formula	symmetry	theory	result
CuAl	P6/mmm	r2SCAN	interband imaginary permittivity ε″ at 0.5 eV 29; interband imaginary permittivity ε″ at 0.75 eV 34; interband imaginary permittivity ε″ at 1 eV 44; interband imaginary permittivity ε″ at 1.25 eV 29; interband imaginary permittivity ε″ at 1.5 eV 24; interband imaginary permittivity ε″ at 2 eV 12
Ti$_4$CuZnC$_2$	P$\bar{6}$m2	r2SCAN	interband imaginary permittivity ε″ at 3 eV 16; interband imaginary permittivity ε″ at 5 eV 8.3
YScCuIn	F$\bar{4}$3m	r2SCAN	interband imaginary permittivity ε″ at 0.5 eV 73; interband imaginary permittivity ε″ at 0.75 eV 33; interband imaginary permittivity ε″ at 1 eV 17; interband imaginary permittivity ε″ at 1.25 eV 16; interband imaginary permittivity ε″ at 1.5 eV 24; interband imaginary permittivity ε″ at 2 eV 13
Ba2Ni2Ga	C2/c	r2SCAN	interband imaginary permittivity ε″ at 3 eV 9.2; interband imaginary permittivity ε″ at 5 eV 4.4